Simulation summary

DFT (r2SCAN) run on U2O2Cl5 [Cmmm], (100) surface, ending in 2 Cl over U2O2Cl finished: isotropic surface stress f (tensile positive) = 0.0 N/m
r²SCAN+rVV10 run on C2H8Cl2CuN4 [C2/c], (001) surface, ending in NCl over Cu, from the bulk band edges finished: ionization potential = 6.43 eV
r²SCAN with HSE06 band edges run on Y3Al5O12 garnet, point defect Mg_Y (remark: further charges may be stable) finished: E(−1/0) - E_VBM = 1.63 eV, E_CBM - E(−1/0) = 4.63 eV
DFT (r2SCAN) run on Ni2AlO4 [Fd-3m], (111)-oriented surface, terminated by half a plane of Ni, with Al beneath finished: outward shift δz of outer Ni atoms with respect to mid-slab = 0.00 Å